Simulation summary

| formula | space group | case | functional | remark | workfunction [eV] |
|---|---|---|---|---|---|
| BaMg3 (110) surface | #225 | t_film = 22.0 Å | r2SCAN+SOC | - | 2.56 |
| HfZrVS6 | - | In on the vanadium site (In(V)) in a sheet, substituted fraction x = 1/4 | PBEsol | - | 6.01 |
| Ni2AgIn (10-10) surface | #164 | t_film = 14.6 Å | SG4 | - | 4.06 |
| Hf3Zr2Ti2N7 (100) surface | #12 | t_film = 9.8 Å | rev-vdW-DF2 | - | 3.08 |
| HfPdSi (010) surface | #11 | t_film = 5.8 Å | HSE12s | - | 4.39 |
| Ti5AlPb2 (100) surface | #140 | t_film = 10.6 Å | optPBE-vdW | - | 4.41 |
| PdCuBr6 | #12 | ultrathin sheet, number of layers: 2 | LDA | doubtful | 6.16 |
| LaYRuCu | - | (110)-cut slab, approximately 7 Å thick, with Ag on the outermost Cu sites | vdW-DF | - | 2.78 |